## LaCl3 surface with (10-10) orientation, reaction La* + Cl* + Htfac(g) → La(tfac)* + HCl(g) (tfac = trifluoroacetylacetonate) at a top La atom (originally bonded to 8 Cl), 1.96 nm² supercell
r2SCAN+rVV10 results
remark: not checked against measurements
reaction energy of the ligand's uptake: -0.17 eV

## SnF4 surface with (001) orientation, reaction Sn(CH3COO)* + F* + CH3COOH(g) → Sn(CH3COO)2* + HF(g) at a top Sn atom (originally bonded to 6 F), 1.65 nm² supercell
rev-vdW-DF2//r2SCAN+rVV10 results
remark: not checked against measurements
reaction energy of the ligand's uptake: 0.07 eV